Simulation summary

Q: What does DD-r²SCANH give for InVO4 (Cmcm)?
A: The calculated energy gap is 6.02 eV.

Task: estimate the optB88-vdW result for La2Ru2SnSi (P4mm).
Answer: DOS within ~0.2 eV of EF 0.844 states/eV per atom

Task: estimate the WC result for ZnTiF6 (Fm-3m).
Answer: calculated minimum direct energy gap 4.567 eV

Q: What does PET-MAD-S 1.6 (machine-learned potential) give for SnRu4Nb3 (R-3m) (remark: doubtful: the cell is unstable against strain in DFT)?
A: The shear modulus (VRH average) is 26.85 GPa, the VRH-averaged elastic modulus E is 76.78 GPa, the c11 is 242.6 GPa, the c12 is 151.6 GPa, the c13 is 144.8 GPa and the c33 is 279.8 GPa.

Q: What does HSE06 give for a sheet of InB3N2P2?
A: The calculated energy gap is 1.81 eV.

Task: estimate the PBEsol result for a sheet of HfSn2S6 (+2.4% biaxial strain in its plane).
Answer: EA 5.76 eV

Task: estimate the r²SCAN result for Co2N (P42/mnm) (remark: doubtful: two programs disagree under PBEsol).
Answer: imaginary part of the refractive index at 589 nm 3.972, index of refraction n for 193 nm light 0.736 and imaginary part of the refractive index at 193 nm 1.464

Q: What does HSE06+D3 give for chlorogermane (GeH3Cl) (Cmc21) (P = 1 GPa)?
A: The volume per atom is 15.1 Å³/atom.